Calculated properties

Within HSE06@PBE, ordered Ga0.5Al0.5N (P3m1, #156) (P = 3 GPa) is found to have a calculated direct band gap of 4.349 eV. Ca2PtO4 (Cmmm, #65) was studied in HSE, where its calculated direct band gap equals 3.477 eV. BaMg7O8 (P-6m2, #187) was studied in PBEsol+D3 (remark: doubtful: it includes the strain energy of another functional's geometry), where its formation enthalpy equals -2.36 eV atom⁻¹. Within LDA, MgCd2S3 (P3m1, #156) (-1% biaxial strain parallel to (0001)) is found to have a strain energy of 1.446 meV atom⁻¹ and an average in-plane stress (σxx + σyy)/2 (tensile > 0) of -1.010 GPa.